First-principles data

Chevrel-phase Mo₆LaS₈, r2SCAN-optimized geometry
functional: HSE06
product of bulk resistivity and electron mean free path for current along a, with constant mean free path: 92.8 ×10⁻¹⁶ Ω m²
ρ₀λ product along c (constant mean free path approximation): 25.3 ×10⁻¹⁶ Ω m²
ρ·λ (constant-MFP model, with ρ taken as 3/Tr σ): 49.1 ×10⁻¹⁶ Ω m²

tetragonal Ni₂BaP₄, r2SCAN-optimized geometry
functional: HSE06
product of bulk resistivity and electron mean free path for current along a, with constant mean free path: 21.5 ×10⁻¹⁶ Ω m²
ρ₀λ product along c (constant mean free path approximation): 22.7 ×10⁻¹⁶ Ω m²
ρ·λ (constant-MFP model, with ρ taken as 3/Tr σ): 21.9 ×10⁻¹⁶ Ω m²

Hf2Al3 in Fdd2, r2SCAN structure, axes c < a < b
functional: HSE06
product of bulk resistivity and electron mean free path for current along a, with constant mean free path: 20.8 ×10⁻¹⁶ Ω m²
b-axis ρ₀λ figure of merit in the constant-mean-free-path approximation: 26.1 ×10⁻¹⁶ Ω m²
ρ₀λ product along c (constant mean free path approximation): 13.9 ×10⁻¹⁶ Ω m²
ρ·λ (constant-MFP model, with ρ taken as 3/Tr σ): 18.9 ×10⁻¹⁶ Ω m²

hexagonal Ni₇Lu₃B₂ in P6₃/mmc, r2SCAN-optimized geometry
functional: HSE06
product of bulk resistivity and electron mean free path for current along a, with constant mean free path: 27.5 ×10⁻¹⁶ Ω m²
ρ₀λ product along c (constant mean free path approximation): 12.3 ×10⁻¹⁶ Ω m²
ρ·λ (constant-MFP model, with ρ taken as 3/Tr σ): 19.5 ×10⁻¹⁶ Ω m²

YCo2B2 in I4/mmm, r2SCAN structure
functional: HSE06
product of bulk resistivity and electron mean free path for current along a, with constant mean free path: 19.2 ×10⁻¹⁶ Ω m²
ρ₀λ product along c (constant mean free path approximation): 10.7 ×10⁻¹⁶ Ω m²
ρ·λ (constant-MFP model, with ρ taken as 3/Tr σ): 15.2 ×10⁻¹⁶ Ω m²

orthorhombic Pt₂W in Immm, r²SCAN geometry, a < b < c setting
functional: HSE06
product of bulk resistivity and electron mean free path for current along a, with constant mean free path: 5.37 ×10⁻¹⁶ Ω m²
b-axis ρ₀λ figure of merit in the constant-mean-free-path approximation: 10.7 ×10⁻¹⁶ Ω m²
ρ₀λ product along c (constant mean free path approximation): 24.4 ×10⁻¹⁶ Ω m²
ρ·λ (constant-MFP model, with ρ taken as 3/Tr σ): 9.36 ×10⁻¹⁶ Ω m²

orthorhombic CuHfSi in Pnma, at the r2SCAN equilibrium geometry, lattice constants ordered b < a < c
functional: HSE06
product of bulk resistivity and electron mean free path for current along a, with constant mean free path: 14.2 ×10⁻¹⁶ Ω m²
b-axis ρ₀λ figure of merit in the constant-mean-free-path approximation: 21.5 ×10⁻¹⁶ Ω m²
ρ₀λ product along c (constant mean free path approximation): 24.1 ×10⁻¹⁶ Ω m²
ρ·λ (constant-MFP model, with ρ taken as 3/Tr σ): 18.9 ×10⁻¹⁶ Ω m²

L12 PdCu3 in Pm-3m, r2SCAN structure
functional: HSE06
ρ₀λ figure of merit in the constant-mean-free-path approximation: 8.76 ×10⁻¹⁶ Ω m²

Y2Ni12As7 in P-6, r2SCAN structure
functional: r2SCAN+SOC
product of bulk resistivity and electron mean free path for current along a, with constant mean free path: 50.2 ×10⁻¹⁶ Ω m²
ρ₀λ product along c (constant mean free path approximation): 14.4 ×10⁻¹⁶ Ω m²
ρ·λ (constant-MFP model, with ρ taken as 3/Tr σ): 27.4 ×10⁻¹⁶ Ω m²

L1₂-ordered AgPt₃
functional: RPBE
remark: not checked against measurements
ρ₀λ figure of merit in the constant-mean-free-path approximation: 7.09 ×10⁻¹⁶ Ω m²

stannite-type ZnCu₂GeTe₄, r2SCAN-optimized geometry
functional: r2SCAN
remark: without dispersion, so weakly bound layers or chains may lie too far apart; its Fermi surface is small, so slight doping could change this greatly; it has a gap, or nearly one, in some functional, so may be no metal
product of bulk resistivity and electron mean free path for current along a, with constant mean free path: 551 ×10⁻¹⁶ Ω m²
ρ₀λ product along c (constant mean free path approximation): 574 ×10⁻¹⁶ Ω m²
ρ·λ (constant-MFP model, with ρ taken as 3/Tr σ): 559 ×10⁻¹⁶ Ω m²

ReCoB in Pnma, r2SCAN structure, axes b < a < c
functional: r2SCAN+SOC
product of bulk resistivity and electron mean free path for current along a, with constant mean free path: 28.6 ×10⁻¹⁶ Ω m²
b-axis ρ₀λ figure of merit in the constant-mean-free-path approximation: 9.54 ×10⁻¹⁶ Ω m²
ρ₀λ product along c (constant mean free path approximation): 20.2 ×10⁻¹⁶ Ω m²
ρ·λ (constant-MFP model, with ρ taken as 3/Tr σ): 15.8 ×10⁻¹⁶ Ω m²

Hf2Ni2Sn in P42/mnm, r2SCAN structure
functional: r2SCAN+SOC
product of bulk resistivity and electron mean free path for current along a, with constant mean free path: 37.3 ×10⁻¹⁶ Ω m²
ρ₀λ product along c (constant mean free path approximation): 20.8 ×10⁻¹⁶ Ω m²
ρ·λ (constant-MFP model, with ρ taken as 3/Tr σ): 29.5 ×10⁻¹⁶ Ω m²

cubic In₇Pt₃ in Im-3m, r2SCAN-optimized geometry
functional: r2SCAN+SOC
ρ₀λ figure of merit in the constant-mean-free-path approximation: 21.9 ×10⁻¹⁶ Ω m²

monoclinic ReGe₂ in C2/m, r2SCAN-optimized geometry with lattice parameters b < c < a
functional: r2SCAN+SOC
ρ·λ (constant-MFP model, with ρ taken as 3/Tr σ): 54.1 ×10⁻¹⁶ Ω m²

TiRh3 in Pm-3m
functional: PBEsol
remark: not checked against measurements
ρ₀λ figure of merit in the constant-mean-free-path approximation: 6.87 ×10⁻¹⁶ Ω m²

hexagonal PtMg₃ in P6₃/mmc, r2SCAN-optimized geometry
functional: r2SCAN
product of bulk resistivity and electron mean free path for current along a, with constant mean free path: 11.3 ×10⁻¹⁶ Ω m²
ρ₀λ product along c (constant mean free path approximation): 10.6 ×10⁻¹⁶ Ω m²
ρ·λ (constant-MFP model, with ρ taken as 3/Tr σ): 11.1 ×10⁻¹⁶ Ω m²

hexagonal Pb₃AgZr₅ in P6₃/mcm, r2SCAN-optimized geometry
functional: PBEsol
product of bulk resistivity and electron mean free path for current along a, with constant mean free path: 38.4 ×10⁻¹⁶ Ω m²
ρ₀λ product along c (constant mean free path approximation): 10.3 ×10⁻¹⁶ Ω m²
ρ·λ (constant-MFP model, with ρ taken as 3/Tr σ): 20.2 ×10⁻¹⁶ Ω m²

hexagonal Hg in P6/mmm, r2SCAN-optimized geometry
functional: PBEsol
remark: the lattice has imaginary phonons at 295 K in one or more functionals
product of bulk resistivity and electron mean free path for current along a, with constant mean free path: 24.9 ×10⁻¹⁶ Ω m²
ρ₀λ product along c (constant mean free path approximation): 35.3 ×10⁻¹⁶ Ω m²
ρ·λ (constant-MFP model, with ρ taken as 3/Tr σ): 27.6 ×10⁻¹⁶ Ω m²

monoclinic InPd₂Ca₂ in C2/c, r2SCAN-optimized geometry with lattice parameters b < c < a
functional: r2SCAN
ρ·λ (constant-MFP model, with ρ taken as 3/Tr σ): 32.2 ×10⁻¹⁶ Ω m²

tetragonal Sn₂CuLi₂ in I4₁/amd, r2SCAN-optimized geometry
functional: PBEsol
product of bulk resistivity and electron mean free path for current along a, with constant mean free path: 15.8 ×10⁻¹⁶ Ω m²
ρ₀λ product along c (constant mean free path approximation): 19.2 ×10⁻¹⁶ Ω m²
ρ·λ (constant-MFP model, with ρ taken as 3/Tr σ): 16.8 ×10⁻¹⁶ Ω m²

cubic InAu₂Lu in Fm-3m, r2SCAN-optimized geometry
functional: r2SCAN+SOC
ρ₀λ figure of merit in the constant-mean-free-path approximation: 11.5 ×10⁻¹⁶ Ω m²

orthorhombic OsScB₂ in Pnma, at the r2SCAN equilibrium geometry, lattice constants ordered b < a < c
functional: r2SCAN
product of bulk resistivity and electron mean free path for current along a, with constant mean free path: 25.9 ×10⁻¹⁶ Ω m²
b-axis ρ₀λ figure of merit in the constant-mean-free-path approximation: 31.1 ×10⁻¹⁶ Ω m²
ρ₀λ product along c (constant mean free path approximation): 34.5 ×10⁻¹⁶ Ω m²
ρ·λ (constant-MFP model, with ρ taken as 3/Tr σ): 30.1 ×10⁻¹⁶ Ω m²

hexagonal Tl₃Lu₅ in P6₃/mcm, r2SCAN-optimized geometry
functional: r2SCAN+SOC
product of bulk resistivity and electron mean free path for current along a, with constant mean free path: 37.1 ×10⁻¹⁶ Ω m²
ρ₀λ product along c (constant mean free path approximation): 31.0 ×10⁻¹⁶ Ω m²
ρ·λ (constant-MFP model, with ρ taken as 3/Tr σ): 34.8 ×10⁻¹⁶ Ω m²